compound; space group; system; method; remark; ionization energy [eV]
Be2BiI; P3m1; (11-20) surface, 10.3 Å film; r2SCAN; doubtful: the cells may differ in a second way, such as a distortion that only some of them made, so their differences needn't come from the stated change; 4.8
ordered Mg₀.₅Zn₀.₅S₀.₅Se₀.₅; P3m1; (11-20)-oriented surface, 6.1 Å film; HSE06@PBE; -; 6.7
K₂Au₂GeSe₄; Fddd; (010)-oriented surface, 14.0 Å film; HSE06@PBE; -; 5.8
2H-tungsten telluride; P6₃/mmc; ultrathin sheet, 3 layers; PBE; -; 4.6